Simulation summary

model native CuO_x surface (Cu2O(100), 5.6 bridge-bonded OH per nm²) relative to an amorphous SiO2 surface (4.1 OH per nm²), initial uptake of MoCl5 with no inhibitor, precursor at 10 Pa by transition-state theory on optB88-vdW//r2SCAN+rVV10 (no better than guessing on published processes) (remark: r2SCAN+rVV10 missed its lab check on sticking probabilities; first steps on ideal surfaces, not a film's selectivity; one patch of a glass that a learned potential made; the slab has a lower form; this approach missed its lab check on selectivity; uptake on SiO2 may be too low; uptake on oxidised Cu may be too high) => base-10 logarithm of the oxidized-Cu-to-SiO2 uptake rate ratio at 250 °C 0.0, base-10 logarithm of the oxidized-Cu-to-SiO2 uptake rate ratio at 400 °C 0.4, base-10 logarithm of the oxidized-Cu-to-SiO2 uptake rate ratio at 550 °C 1.0